Calculated properties

r²SCAN+rVV10 predicts that K2Au2SnS4 (space group P-1) has an energy to release solid elemental sulfur of 0.42 eV per S atom and a weight loss as sulfur in the first decomposition step of 4.5 %.
r²SCAN+rVV10 gives BaCuS₃Sc (space group Cmcm, #63) an energy to release solid elemental sulfur of 1.73 eV per S atom and a weight loss as sulfur in the first decomposition step of 4.7 %.
r²SCAN+rVV10 predicts that KCuZrS3 (space group Cmcm) has an energy to release solid elemental sulfur of 1.78 eV per S atom and a weight loss as sulfur in the first decomposition step of 8.3 %.
r²SCAN+rVV10 predicts that BaS₂Sn (space group P2₁/c, #14) has an energy to release solid elemental sulfur of 1.23 eV per S atom and a weight loss as sulfur in the first decomposition step of 10.0 %.